[r2SCAN] amorphous InGaZnO4, Ga atom (bonded to 5 O; 3.96 Å from the defect) at interstitial H (charge +1; as a hydroxyl; nearest metals In at 2.5 Å, Ga at 2.6 Å, Ga at 2.7 Å, Zn at 2.7 Å and In at 3.0 Å) (remark: such values missed their lab check; a learned potential made the glass): ⁷¹Ga quadrupole coupling C_Q (eQV_zz/h) = -10.8 MHz, EFG asymmetry parameter η = 0.72